DFT results

In3GaSe2S2 [Pm, #6], bromine at the selenium position (next to 3 In), dopant: Br, 25% / r2SCAN+D3(BJ) / lattice constant a: 6.732 Å / lattice constant b: 3.866 Å / lattice constant c: 8.570 Å / mean distance from the doped site to its 3 nearest neighbours: 2.856 Å / change in volume per atom: 0.832 %
PbCdSe2 [R3m, #160], phosphorus at the selenium position (3-fold site), site fraction 1/14 / r2SCAN+rVV10 / lattice constant a: 4.210 Å / lattice constant c: 23.18 Å / mean distance from the doped site to its 3 nearest neighbours: 2.537 Å / change in volume per atom: -0.574 %
Hf3Ti2C5 [C2/m] / r2SCAN / lattice constant a: 5.549 Å / lattice constant b: 16.00 Å / lattice constant c: 3.204 Å
TaWMo2Co12 [P-6m2, #187] / r2SCAN / lattice constant a: 5.073 Å / lattice constant c: 8.184 Å
Hg2Zn5S6Se [Cm], N substituting for S (site 1 of 6), 16.7% N / r2SCAN / lattice constant a: 12.86 Å / lattice constant b: 3.715 Å / lattice constant c: 11.83 Å / mean distance from the doped site to its 4 nearest neighbours: 2.045 Å / change in volume per atom: -6.952 %
Ti2WMoC4 [R3m, #160] / r2SCAN / lattice constant a: 3.056 Å / lattice constant c: 30.33 Å / density: 8.600 g/cm³ / mean distance to the nearest neighbour: 2.162 Å / shortest distance between two atoms: 2.155 Å
HfTi5Nb2N8 [I4/mmm, #139] / PBEsol / lattice constant a: 6.078 Å / lattice constant c: 8.583 Å
D022 NbAl3 [I4/mmm, #139], mercury at the aluminum position (site 2 of 2), site fraction 1/27 / r2SCAN / lattice constant a: 3.839 Å / lattice constant c: 8.645 Å / mean distance from the doped site to its 12 nearest neighbours: 2.861 Å / change in volume per atom: 1.007 %
TiAg2Al9 [P4/mmm, #123], gallium at the aluminum position (site 4 of 4), dopant: Ga, 5.56% / r2SCAN / lattice constant a: 3.964 Å / lattice constant c: 12.39 Å / mean distance from the doped site to its 12 nearest neighbours: 2.868 Å / change in volume per atom: 0.162 %
Ru3CuAl6 [Amm2, #38] / r2SCAN / lattice constant a: 4.341 Å / lattice constant b: 4.342 Å / lattice constant c: 14.38 Å
ordered Ga0.75Al0.25N [R3m, #160], sulfur at the nitrogen position (site 4 of 4), site fraction 1/16 / r2SCAN / lattice constant a: 3.206 Å / lattice constant c: 31.34 Å / mean distance from the doped site to its 4 nearest neighbours: 2.266 Å / change in volume per atom: 4.378 %
Pb2CdS3 [Imm2, #44], selenium at the sulfur position (4-fold site), site fraction 1/15 / r2SCAN / lattice constant a: 4.185 Å / lattice constant b: 17.25 Å / lattice constant c: 4.235 Å / mean distance from the doped site to its 4 nearest neighbours: 2.839 Å / change in volume per atom: -0.120 %